An Y–Zr defect pair (Y$_{Hf}$–Zr$_{Hf}$) in o-hafnium dioxide in Pca2$_1$ (charge 0, spin 1/2, about C1 symmetry, nucleus: O with 3 Hf at 2.13 to 2.25 Å and 1 O at 2.35 Å, with the most spin) was studied in r2SCAN on HSE06 geometries (remark: the electron may be partly the host's own; in a test radical the isotropic part was over 25% off the all-electron value), where its isotropic ¹⁷O hyperfine coupling a equals -76.4 MHz and its axial ¹⁷O hyperfine coupling b (A∥ = a + 2b) equals -82.4 MHz.